crystal & symmetry & system & method & elastic constant C44 [GPa] & Poisson's ratio (Hill average) & longitudinal speed of sound in a polycrystal [km/s] & transverse speed of sound in a polycrystal [km/s] & elastic Debye temperature [K] \\
\hline
Sn$_3$S$_2$Se & P$\bar{3}$m1, #164 & lattice fixed to that of Pb$_3$S$_2$Se & MACE-MPA-0 (machine-learned potential) & 26.24 & 0.263 & 3.578 & 2.030 & 220.6 \\